Calculated properties

According to HSE06, Ba2HfSnO6 (P4/mmm) has a calculated least direct gap of 5.25 eV, a calculated band gap with spin-orbit coupling of 5.16 eV, a density of 7.78 g/cm³ and an energy above competing phases of 5 meV/atom.
At the HSE06 level, Sr3SnSe4 (P4/mmm) shows a calculated least direct gap of 1.02 eV.
According to HSE06, TcF4 (I-42m) has a calculated least direct gap of 4.03 eV.
At the r²SCAN level, K4PbO4 (Cmcm) shows a calculated least direct gap of 2.24 eV.
According to rev-vdW-DF2, BiSbTe3 (R3m) has a calculated least direct gap of 0.17 eV.
At the HSE06 level, TlLu(SO4)2 (P-3m1) shows a calculated least direct gap of 6.74 eV.
According to HSE06, Cs2NaGaF6 (R-3m) has a calculated least direct gap of 8.66 eV.
According to HSE06, Hf3GeO7 (R3m) has a calculated least direct gap of 4.63 eV, a calculated band gap with spin-orbit coupling of 4.41 eV, a density of 9.51 g/cm³ and an energy above competing phases of 163 meV/atom.
According to HSE06, RbMgAlF6 (Imma) has a calculated least direct gap of 9.11 eV.
According to HSE06, BaRu2O5F2 (C2) has a calculated least direct gap of 2.35 eV and a density of 5.48 g/cm³.
According to HSE06, CaAgI3 (R-3m) has a calculated least direct gap of 3.23 eV.
According to HSE06, Th2(Te2O6)(SO4)2 (P21/c) has a calculated least direct gap of 5.58 eV and a calculated band gap with spin-orbit coupling of 5.44 eV.